Computed values

Q: What does transition-state theory on optB88-vdW//r²SCAN+rVV10 give for tricarbonyl(trimethylenemethane)ruthenium adsorbed on a full inhibitor layer of HCOOH (bound by HCOOH → CHO2* + ½ H2; 7.6 per nm²), less one molecule per cell, on clean Ru(0001) (1.57 nm² periodic slab, gas held at 10 Pa) (remark: not checked against measurements; the inhibitors move aside, over an unknown barrier; with estimated vibrations)?
A: The base-10 logarithm of the equilibrium fractional coverage of the intact adsorbate at 250 °C, without reactions is -6.3.

Task: estimate the harmonic transition-state theory on RPBE//rev-vdW-DF2 result for the bond scission of adsorbed Al(CH3)Cl that gives AlCl* and CH3* on the Al-terminated (110) surface of Al3Ti.
Answer: 200 °C forward rate constant, log10(k/s⁻¹) 7.6, 300 °C forward rate constant, log10(k/s⁻¹) 8.4, 400 °C forward rate constant, log10(k/s⁻¹) 8.9 and log10 kb (s⁻¹ per site, unit coverages) at 300 °C 11.2

Task: estimate the r²SCAN result for an O atom (bonded to 3 In and 1 Ga; to 2 In and 1 Ga without the defect; 2.59 Å from the defect) at interstitial H (charge -1; as H on metal; nearest metals In at 1.9 Å, In at 2.0 Å, Ga at 2.8 Å, In at 3.0 Å and In at 3.1 Å) in amorphous In-Ga-Zn oxide (In:Ga:Zn = 4:1:1) (remark: such values missed their lab check; a learned potential made the glass; usually not the lowest form at this charge).
Answer: ¹⁷O C_Q 3.82 MHz and quadrupolar asymmetry parameter ηQ 0.85

Task: estimate the r²SCAN+rVV10//rev-vdW-DF2 result for Ru(tmm)(CO)3 adsorbed on Al-terminated RuAl(100) (tmm: trimethylenemethane) (remark: the same calculation in rev-vdW-DF2 missed its lab check).
Answer: adsorbate binding energy (negative = attractive) -1.53 eV and formation energy w.r.t. Ru(s) + CH4(g) + H2O(g) + H2(g) 10.01 eV

Q: What does transition-state theory on optB88-vdW//r²SCAN+rVV10 give for the reaction benzotriazole → C6H5N3* (with its ring open) on clean W(110) (1.13 nm² periodic slab, gas held at 10 Pa) (remark: r2SCAN+rVV10 missed its lab check on sticking probabilities)?
A: The activation energy of the reaction from the adsorbed state, from the local Arrhenius slope at 250 °C is 0.03 eV, the log10 of the surface reaction rate constant relative to the adsorbed state, k in s⁻¹, T = 250 °C is 13.0, the log10(k_rev/s⁻¹) at 250 °C is 3.1 and the log10 of the reaction probability at 250 °C is 0.0.

Task: estimate the RPBE on r²SCAN+rVV10 geometries result for a single Sc atom on freestanding graphene containing a 21.8° tilt grain boundary composed of 5-7 rings (remark: the same calculation in r2SCAN+rVV10 missed its lab check).
Answer: maximum binding energy over all sites, relative to the free atom (positive = bound) 1.95 eV, ΔETS for atom permeation, referenced to the gas-phase atom 3.48 eV, ΔE_min (ref. adatom on pristine sheet) -1.09 eV and transition-state energy of through-layer migration, adatom on the pristine layer as reference 4.34 eV

Q: What does HSE06 on r²SCAN+rVV10 geometries give for wurtzite MgSe, 180° domain wall, (21-30) wall plane (array of kinks spaced 2.5 cells apart on an IDB*, wall moves as the kinks move) (remark: not checked against measurements; small changes of the gap are unreliable)?
A: The calculated energy gap (of a single domain, on the supercell's k-mesh) is 3.62 eV, the calculated energy gap (with the walls, on the supercell's k-mesh) is 3.56 eV, the E_VBM − E_VBM(single domain) is 0.07 eV and the conduction-band edge shift relative to a single domain is 0.02 eV.

Q: What does r²SCAN-D4//ωB97X-D3(BJ) give for electron-impact cracking of WH2Cl gas to WHCl⁺ + H + 2e⁻ (remark: not checked against measurements)?
A: The Eth (thermochemical, 0 K) is 11.13 eV.

Q: What does HSE06 on r²SCAN geometries give for an extra Sn atom in amorphous AlN (Fermi level at mid-gap) (remark: not checked against measurements; a learned potential made the glass)?
A: The charge state with the lowest formation energy is 1 e.

Task: estimate the PBEsol on r²SCAN+rVV10 geometries result for an isolated slab with 4 metal-atom layers built from bulk ferroelectric Pca21 ZrO2 in the (101) orientation (polar axis along c, clean surfaces) (remark: not checked against measurements).
Answer: energy of the parent bulk crystal relative to the bulk monoclinic (P21/c) phase 52.3 meV per cation and vacuum level (VL) offset of the +P face with respect to the −P face -0.91 eV

Q: What does r²SCAN+rVV10 give for the etch step (*N)Si(OH)3 + H2O(g) → *NH + Si(OH)4(g) (H2O breaking the last Si-N back bond; once the site has reacted with 2 H2O) on Si3N4 (amorphous, surface NH2: 4.3 nm⁻², surface NH: 4.3 nm⁻²) (at the silicon atom originally bound to oxygen at 1.62, 1.64 and 1.64 Å and to nitrogen at 1.75 Å, with the 1.75 Å bond being cleaved, 1.16 nm² slab model) (remark: one patch of a glass that a learned potential made; one site of one small amorphous model; the surface is metastable, as it has a lower form)?
A: The vacuum-aligned HOMO level of the starting slab is -5.31 eV, the slab LUMO energy vs. vacuum before the reaction step is -1.26 eV, the change Δp in the outward component of the cell's electric dipole moment from the starting surface to the activated complex is 0.16 e Å and the Hirshfeld charge on the reacting Si atom at the transition state is 0.50 e.

Q: What does transition-state theory on optB88-vdW//r²SCAN+rVV10 give for the reaction Hf(NEtMe)4 → HfC12H32N4(H)* (in which the surface's O-H bond parts, with what it took from the surface in brackets; Hf(NEtMe)4 = tetrakis(ethylmethylamido)hafnium) at a full inhibitor layer of aniline (bound by aniline + OH* → C6H6N* + H2O; 4.2 per nm²), less one molecule per cell, on non-crystalline HfO2 with 6.7 surface OH groups per square nanometer (1.19 nm² periodic slab, gas held at 10 Pa) (remark: not checked against measurements; crowded by its periodic images; one patch of a glass that a learned potential made; the product can fall back, so it assumes a further step that takes 1 s; with estimated vibrations)?
A: The log10 of the net turnover frequency in s⁻¹ at 150 °C, neglecting competing reactions is -2.2, the log10 of the net turnover frequency in s⁻¹ at 250 °C, neglecting competing reactions is -5.6 and the log10 of the net turnover frequency in s⁻¹ at 350 °C, neglecting competing reactions is -8.0.

Q: What does r²SCAN with HSE06 band edges + a polaron self-interaction correction give for Ba on Ga's site in ZnInGaO4 (R3m) (remark: the host's gap may be too narrow; this method missed its lab check)?
A: The E(-1/0) - E_VBM is 1.32 eV and the E_CBM - E(-1/0) is 1.71 eV.

Q: What does r²SCAN give for diffusion of the Ti self-interstitial along the (131) twin boundary in C54 TiSi2 (a shortest, c longest) (remark: not checked against measurements; a path might leave an antisite behind; may depend on the cell's width)?
A: The in-plane migration barrier perpendicular to [10-1] is 2.12 eV, the lowest-direction migration energy relative to bulk is 0.69 eV and the migration barrier in the easiest direction minus the bulk's, plus the segregation energy is -0.48 eV.

Q: What does r²SCAN give for an O atom (bonded to 3 Ga; 3.00 Å from the defect) at an O vacancy holding one H (charge +1; as H on metal; the missing O was bonded to 1 In and 2 Ga; nearest metals Ga at 1.7 Å, In at 2.2 Å, Ga at 2.4 Å, Ga at 2.7 Å and Ga at 3.5 Å) in amorphous In-Ga oxide (In:Ga = 3:1) (remark: not checked against measurements; a learned potential made the glass; without the cell's charged background, about 0.2 eV higher per unit of positive charge; with the core hole its sign may differ)?
A: The initial-state ΔBE(O 1s) vs. the O mean in the defect-free film is 0.40 eV and the initial-state O 1s core-level binding energy shift relative to the same atom in the defect-free structure is 0.10 eV.

Task: estimate the rev-vdW-DF2//r²SCAN+rVV10 result for the reaction Ge-H* + Hf(NMe2)4 → Ge-Hf(NMe2)3* + HNMe2 (Hf(NMe2)4 = tetrakis(dimethylamido)hafnium) on (2×1)-reconstructed Si0.5Ge0.5(100) with each dimer atom capped by one H (1.22 nm² periodic slab model) (remark: not checked against measurements; one random arrangement of the alloy).
Answer: final-state energy with products adsorbed, relative to reactants at infinite separation -0.98 eV, reaction energy from the separated reactants to the separated products -0.34 eV, ΔE, separated reactants → separated products, annealed surface -0.45 eV and E_des of the gaseous product 0.64 eV

Task: estimate the B2GP-PLYP-D3(BJ)//ωB97X-D3(BJ) result for the gas-phase dissociative ionization e⁻ + C3H6 → allyl + H⁺ + 2 e⁻ (parent molecule: propene, allyl: allyl radical) (remark: this method's mean absolute error is over its lab check's limit).
Answer: Eth (thermochemical, 0 K) 17.22 eV

Task: estimate the B2GP-PLYP-D3(BJ)//ωB97X-D3(BJ) result for the electron-induced dipolar dissociation of gaseous In(SiCl3)Cl2 into Cl⁻ and In(SiCl3)Cl⁺ (remark: not checked against measurements).
Answer: Eth (thermochemical, 0 K) 7.27 eV

Q: What does transition-state theory on r²SCAN+rVV10 give for the reaction HfCl4 → HfCl3* + Cl* at a full inhibitor layer of aniline (bound by aniline → C6H6N* + ½ H2; 4.5 per nm²) on bare (100) face of TiN (1.78 nm² periodic slab, gas held at 10 Pa) (remark: not checked against measurements; from a constrained structure, not a true saddle; the inhibitors move aside, over an unknown barrier; with estimated vibrations)?
A: The activation energy of the reaction from the adsorbed state, from the local Arrhenius slope at 250 °C is 1.24 eV, the log10 of the first-order pre-exponential factor for reaction of the adsorbed species in s⁻¹ at 250 °C is 11.6, the log10 of the surface reaction rate constant relative to the adsorbed state, k in s⁻¹, T = 250 °C is -0.3 and the log10 of the reaction probability at 250 °C is -14.2.

Task: estimate the r²SCAN result for grain-boundary Cu in fcc Al, S11 (113)[1-10] symmetric tilt boundary (1 solute atom per 0.93 nm²) (remark: only its sign was checked against measurements).
Answer: Rice-Wang change in work of separation per solute atom, solute at its most stable site on either fracture surface (negative if embrittling) 0.03 eV and ΔW_sep (solute at its lowest-energy fracture-surface site) 0.01 J/m2

Q: What does r²SCAN+rVV10 give for a surface Mo atom (bonded to H and 10 Mo, and to S of the adsorbate; 0.1 Å above the adsorbate-free surface's top heavy atom) beside reacted PhSH (split into C6H5S (on Mo) and H (on Mo)) on clean Mo(110) (adsorbate coverage of 0.89 per nm²) (remark: other products may be lower)?
A: The molybdenum–hydrogen bond length is 2.01 Å, the shortest Mo–Mo bond length is 2.68 Å, the largest bonded Mo–Mo distance is 3.18 Å and the distance from surface Mo to the bonded S atom of the adsorbate is 2.53 Å.

Task: estimate the LAK ΔSCF on r²SCAN geometries result for a Ga atom (neighbours O at 1.78, 1.79 and 1.82 Å; H at 1.71 Å; nearest metal In at 3.14 Å; 1.71 Å from the defect) at an O vacancy holding one H (charge +1; as H on metal; the missing O was bonded to 3 In and 1 Ga; nearest metals In at 2.0 Å, Ga at 2.0 Å, In at 2.7 Å, In at 3.3 Å and Ga at 3.6 Å) in amorphous In-Ga-Zn-O (In:Ga:Zn = 2:1:1) (remark: not checked against measurements; a learned potential made the glass; without the cell's charged background, about 0.2 eV higher per unit of positive charge).
Answer: Ga 2p binding energy relative to the average for gallium in the defect-free film -0.11 eV

Task: estimate the r²SCAN+rVV10 result for a slab model of the orthorhombic Pbcn Hf0.5Zr0.5O2 (010) surface (free-standing, 6 cation layers) (Miller indices referred to a 4.9 × 5.7 × 5.2 Å cell, alternating Hf and Zr planes, clean surface) (remark: not checked against measurements; the k-mesh can miss a band edge).
Answer: ionisation energy I measured to the upper of the slab's two vacuum levels 7.26 eV, depth of the valence band maximum below the lower of the two surface vacuum levels 6.94 eV, χ (face with higher E_vac) 3.40 eV, electron affinity (E_vac − EC), lower-E_vac surface 3.08 eV and calculated energy gap (counting any surface states) 3.86 eV

Q: What does r²SCAN+rVV10 give for a cluster of 3 Co atoms on the bare GaN(10-10) surface (most stable 3D or vertical isomer)?
A: The shortest intracluster Co–Co distance is 2.16 Å, the closest contact with a surface N atom is 1.89 Å, the Bader net charge on the supported cluster (positive = electron-deficient) is 0.42 e, the μ_spin(cluster), Hirshfeld is 6.9 μB and the cluster–substrate binding energy excluding the relaxation of the detached cluster (positive = bound) is 4.00 eV.